DFT results

- InGaZnO4 (amorphous, quench rate = 270 K/ps), O atom (bonded to 3 In; 3.35 Å from the defect) at interstitial H (charge -1; as a hydroxyl; nearest metals Ga at 2.3 Å, Ga at 2.8 Å, In at 3.3 Å, In at 3.3 Å and In at 3.6 Å): r²SCAN (remark: not checked against measurements; a learned potential made the glass; metals trap two of the electrons, and in HSE06 such forms are almost never as stable as charge +1; without the cell's charged background, about 0.2 eV higher per unit of positive charge; with the core hole its sign may differ) initial-state O 1s binding-energy shift (relative to its element's mean in the defect-free film) -0.62 eV, initial-state O 1s binding-energy shift (relative to the same atom without the defect) -0.03 eV
- SiMe3(OH) adsorbed on hydroxylated monoclinic HfO2(-111), with 2.3 terminal OH and 2.3 bridging OH per nm², coverage 0.76 per nm², intact: RPBE-D3//r2SCAN+rVV10 (remark: not checked against measurements) adsorption energy (negative if bound) -1.32 eV